Calculated properties

With r²SCAN+rVV10, we obtain for the (21-31) surface of K4BaI6 in R-3c (remark: perhaps lowered by a distortion) a surface energy of 0.20 J/m².